Computed values

Calculations on the reaction ZrCl2* + F* + HCl(g) → ZrCl3* + HF(g) at the added Zr atom (originally bonded to 6 F) on β-ZrF4(100) + 1 ZrF4 unit (lateral cell area of 1.54 nm²) with HSE06-D3(BJ)//r2SCAN+rVV10 (remark: not checked against measurements) yield an energy of reaction for ligand uptake of 0.14 eV.

With r2SCAN+rVV10, we obtain for the reaction Y(hfac)* + F* + Hhfac(g) → Y(hfac)2* + HF(g) at a top Y atom (originally bonded to 3 O and 3 F) on fluorinated bixbyite Y2O3(111), with 3.1 F per nm² (1.94 nm² cell) (remark: not checked against measurements; a state may be metastable) an energy of reaction for ligand uptake of -0.26 eV.